First-principles data

| Compound | Space group | Case | Method | Result |
|---|---|---|---|---|
| rhombohedral Ca2Co3Pt | R-3m | - | HSE06 | calculated VBM–CBM gap 0.00 eV |
| monoclinic InAl2GaBAs5 | Cm | under biaxial strain of +3% in the (001) plane, other dimensions fixed | revPBE0 | calculated VBM–CBM gap 1.94 eV |
| orthorhombic CsRb3Pt2H4 | Amm2 | - | HISS | conduction-band effective mass 0.39 m₀ |
| monoclinic Mg3BeH4F4 | C2 | - | r2SCAN+D3(BJ)-ATM | direction-averaged optical dielectric constant 1.779; long-wavelength refractive index n_∞ averaged over polarisation directions 1.334 |
| rhombohedral CdZn4Se2Te3 | R3m | +1% uniaxial strain parallel to [1-100] | HSE06 | atomic volume 27.9 Å³ per atom |
| tetragonal TaAgPtZn | I-4m2 | in the TaRhPtZn lattice | HSE06 | calculated VBM–CBM gap 0.00 eV |
| monoclinic Li2CrOF5 | Cm | - | PET-OMat-S (machine-learned potential) | atomic volume 11.8 Å³ per atom |
| Fr2AgGaF6 | Fm-3m | - | HSE06 | calculated VBM–CBM gap 4.79 eV |